DFT results

crystal, space group, system, theory, remark, result
"dissociative electron ionisation of isolated P(NCO)₃ (products: P(NCO)₂, NCO⁺, 2 e⁻)", -, -, PBE0-D3(BJ)//ωB97X-D3(BJ), not checked against measurements, thermodynamic threshold (T = 0 K) 15.29 eV
InF₃ (bulk), R-3c, etch reaction InF3(s) + 3 HI(g) → InI3(g) + 3 HF(g), HSE06-D3(BJ)//r2SCAN+rVV10, only r2SCAN+rVV10 has a lab check's verdict, overall ΔE per removed atom 0.06 eV
"amorphous Si₃N₄ film surface with NH₂ and NH site densities of 4.3 and 4.3 nm⁻², respectively", -, "reaction C11H19O2* + H2 → Hthd + H* at a full inhibitor layer of 2,2,6,6-tetramethyl-3,5-heptanedione (enol) (bound by Hthd + NH2* → C11H19O2* + NH3; 1.7 per nm²), at a gas pressure of 10 Pa, in a 1.16 nm² simulation cell", transition-state theory on rev-vdW-DF2//r2SCAN+rVV10, r2SCAN+rVV10 missed its lab check on layers' densities and losses; crowded by its periodic images; its edge-sharing tetrahedra may be unusually reactive; one patch of a glass that a learned potential made; the slab has a lower form, "log10 of the net turnover frequency in s⁻¹ at 150 °C, neglecting competing reactions -21.1; log10 of the net turnover frequency in s⁻¹ at 250 °C, neglecting competing reactions -16.7; log10 of the net turnover frequency in s⁻¹ at 350 °C, neglecting competing reactions -13.7; log10 of the net turnover frequency in s⁻¹ at 450 °C, neglecting competing reactions -11.5"
gas-phase reaction Ir(acac)(CO)2 → Ir(acac)(CO) + CO, -, acac: acetylacetonate, a collision-limit estimate on ωB97M(2)//PBE0-D3(BJ) with Lindemann falloff, not checked against measurements, decadic logarithm of the maximum rate coefficient in s⁻¹ at 300 °C in 100 Pa of N₂ -8.1
CH₃ on the bare (101) surface of anatase TiO₂, -, associative (non-dissociative) adsorption at 0.86 nm⁻², r2SCAN+rVV10, "not checked against measurements; a self-trapped state could be lower; the gap nearly closes, so it's sensitive to the cell and method", adsorption energy E_ads (negative = exothermic) -1.27 eV
regular indium-oxygen bond near the interface of amorphous Al₂O₃ on amorphous In₃GaZn₂O₈, -, "1.7 Å into the amorphous In3GaZn2O8 from interface 1, total charge 0, reaction: In-O + H2 → In-H + H-O", HSE06 + transition-state theory with a kT/h prefactor, one path at one site in one model; not checked against measurements, log₁₀ of the forward reaction rate (s⁻¹) including zero-point energy at 125 °C 7.7; log₁₀ of the forward reaction rate (s⁻¹) including zero-point energy at 400 °C 10.0
dissociation step *CH₂C → *CH₂ + *C on the (111) facet of Ni, -, -, harmonic transition-state theory on optB88-vdW//rev-vdW-DF2, the same calculation in rev-vdW-DF2 missed its lab check on barriers, "log10 of the forward rate coefficient in s⁻¹ at 200 °C -4.2; log10 of the forward rate coefficient in s⁻¹ at 300 °C -1.2; log10 of the forward rate coefficient in s⁻¹ at 400 °C 0.9; common logarithm of the rate constant of the back reaction in s⁻¹ per site, at 300 °C and unit coverages 5.7"
one Ca atom on unsupported monolayer h-BN with a four-atom pore (one B and its three neighbours missing), -, at the highest point of the minimum-energy path through the sheet, r2SCAN+rVV10, -, "atom–sheet distance, measured from the sheet's mid-plane 0.00 Å; Bader effective charge of Ca, positive for electron loss 1.35 e; Hirshfeld-partitioned spin magnetization on Ca 0.33 μB; total spin moment M_tot 2 μB; r_min(Ca–B) 2.42 Å; r_min(Ca–N) 2.60 Å"
Σ5 (310)[001] symmetric tilt coincidence-site-lattice boundary in CsCl-type RhAl with Si occupying the Rh site, -, "most compressed Rh substitutional site, solute coverage 1/0.84 nm⁻²", r2SCAN meta-GGA, not checked against measurements, "solute segregation energy, referenced to a substitutional site in bulk RhAl (negative values favour segregation) -0.57 eV"
Zr₂Al, I4/mcm, geometry optimized at the r²SCAN level, HSE06 + Boltzmann transport with a constant relaxation time, the same calculation in r2SCAN missed its lab check on Hall coefficients for a constant mean free path, "weak-field ordinary Hall coefficient at 295 K with the magnetic field along the a axis 0.849 ×10⁻¹⁰ m³/C; ordinary Hall coefficient R_0 in the low-field limit (T = 295 K, H ∥ c, negative for electrons) 4.00 ×10⁻¹⁰ m³/C; ordinary R_H at 295 K (low-field limit, directional average, negative if electron-like) 1.90 ×10⁻¹⁰ m³/C"
reaction 9 AlH3(N(CH3)3)(g) + Co2(CO)8(g) → Co2Al9(s) + 9 N(CH3)3(g) + 8 CO(g) + 27/2 H2(g), -, -, rev-vdW-DF2, "this method missed its lab check, putting depositions too far uphill", "reaction energy without zero-point or thermal corrections 2.93 eV; ΔG_rxn (200 °C, each gas at 1 bar) -10.37 eV; ΔG_rxn (300 °C, each gas at 1 bar) -12.92 eV; ΔG_rxn (400 °C, each gas at 1 bar) -15.48 eV"
a-Al₂O₃ (OH coverage 7.2 nm⁻²) after Ru(dmbd)(CO)₃(g) → Ru(dmbd)(CO)₂(ads) + CO(g), -, "H2 adsorbed, A = 1.11 nm² per cell", transition-state theory on ωB97M-V//r2SCAN+rVV10, not checked against measurements; one patch of a glass that a learned potential made; the slab has a lower form, activation energy of non-dissociative desorption at 250 °C (Arrhenius) 0.03 eV; log10(k_des/s⁻¹) for molecular desorption at 150 °C 12.2; log10(k_des/s⁻¹) for molecular desorption at 250 °C 12.3; log10(k_des/s⁻¹) for molecular desorption at 350 °C 12.3; log10(k_des/s⁻¹) for molecular desorption at 450 °C 12.3